First-principles data

[time-dependent r²SCAN] NaCrP2S6 (P21/c): energy loss at the strongest EEL peak by time-dependent density functional theory = 19.8 eV
[r²SCAN+rVV10] Pd2NbTe3 (P21/m): formation energy = -0.47 eV per atom
[DFT (r2SCAN)] perovskite AlSc3N, (110)-oriented surface: surface energy per unit area = 1.93 J m⁻²
[DFT (r2SCAN)] wurtzite MgTe: maximum directional lattice thermal conductivity at 300 K from the Boltzmann transport equation with r2SCAN = 18.44 W/(m K)
[an optimally tuned hybrid with spin-orbit coupling] stillwellite-type LaGeBO5 (P31): calculated VBM–CBM gap = 7.23 eV
[hybrid DFT (HSE06)] half-Heusler PtTiGe: κ_ph at 300 K along the most thermally conductive direction, from the BTE at the HSE06 level = 30.16 W/(m K)
[r²SCAN, from the optical spectrum] Mo5Nb3 (Im-3m): ħω_p (Drude) = 7.74 eV
[hybrid DFT (HSE06)] AlN: calculated lowest direct bandgap = 5.62 eV [experiment: band gap 6.2 eV (2H, direct)]